Computed values

HSE06 on r2SCAN geometries gives an O atom (bonded to 1 Ga and 3 Zn; 3.28 Å from the defect) at an O vacancy (charge +2; the missing O was bonded to 2 In and 1 Ga; nearest metals In at 2.1 Å, In at 2.5 Å, Ga at 2.6 Å, Ga at 3.2 Å and Zn at 3.6 Å) in amorphous InGaZnO4 of low density (5.53 g/cm³) (remark: such values missed their lab check; a learned potential made the glass; includes a lasting rearrangement of the glass) a NQCC C_Q for ¹⁷O of -2.75 MHz.